Simulation summary

When an O atom (bonded to 1 Ga and 2 Zn at 1.78 to 2.01 Å) in a-InGaZnO₄ at a low density of 4.75 g/cm³ (defect-free quenched configuration #6) is calculated with LAK on r2SCAN geometries (remark: such values missed their lab check; a learned potential made the glass), the ¹⁷O C_Q is 4.44 MHz.